Calculated properties

1. initially bare rutile GeO2(110), after adsorbing 0.9 HF per nm², 1.07 nm² cell: r2SCAN+rVV10 (remark: from a provisional projection; sensitive to the slab's thickness) mean ICOHP per F–Ge bond, added F with 1 Ge neighbours -6.88 eV, avg. F-Ge bond order from ICOBI, added F on 1 Ge 0.57